{"compound": "thermal ALD of MoSi2 on Si-terminated hexagonal MoSi2(10-11) from MoF6, then SiH4", "system": "doses: 10 Pa for 2 s then 100 Pa for 10 s, with 5 s purges", "method": "a mean-field microkinetic model on RPBE//rev-vdW-DF2 (worse than guessing on published processes)", "remark": "this model missed its lab check; some by-products' volatility is assumed; saturation is unsure, as dense layers rebuild the surface; self-limited growth; the amount may depend on the film's assumed reach", "net growth per cycle (GPC) of Mo at 400 °C [atoms/nm²]": 3.4, "net growth per cycle (GPC) of Si at 400 °C [atoms/nm²]": 6.8}
{"compound": "Mo thermal ALD on Mo(110) with MoCl₅ as the precursor and HCOOH as the co-reactant", "system": "doses: 10 Pa for 2 s then 100 Pa for 10 s, with 5 s purges", "method": "a mean-field microkinetic model on RPBE//rev-vdW-DF2 (worse than guessing on published processes)", "remark": "this model missed its lab check; no growth of Mo, with solid MoCl2 favoured; that may be false, as this functional puts deposition too far uphill", "net growth per cycle (GPC) of Mo at 100 °C [atoms/nm²]": 0.00, "net growth per cycle (GPC) of Mo at 200 °C [atoms/nm²]": 0.00, "net growth per cycle (GPC) of Mo at 300 °C [atoms/nm²]": 0.00}